Within Stillinger-Weber (force field), Zn4SSe3 (P3m1) (at 6 GPa) is found to have a lowest optical phonon at the zone centre (negative if imaginary) of 60.11 cm⁻¹. In2AlGaP2Sb2 (Pm) was studied in r2SCAN meta-GGA (remark: doubtful), where its hole mass (harmonic mean over directions) equals 0.141 m_e. Cr$_{2}$Hf$_{6}$In$_{3}$Nb (Cmmm) was studied in r2SCAN meta-GGA, where its density equals 11.37 g/cm³, its mean distance to the nearest neighbour equals 2.858 Å, its lattice constant a equals 4.811 Å, its lattice constant b equals 14.43 Å, its lattice constant c equals 6.785 Å and its mean distance from Cr to its 8 nearest neighbours equals 2.819 Å. CaAgSn3 (I4mm) was studied in PBEsol+U, where its density of states within about 0.2 eV of the Fermi level equals 0.362 states/eV per atom.